formula; symmetry; theory; shear modulus [GPa]; E-modulus [GPa]
Cu6Zn6Al; Fmm2; r²SCAN; 69; 175
Pa5Ni4In; P4/m; r²SCAN; 48; 127
Cs2MgP2O6; R-3m; r2SCAN+rVV10; 37; 97
CsSc2TaO6; R-3; r²SCAN; 29; 76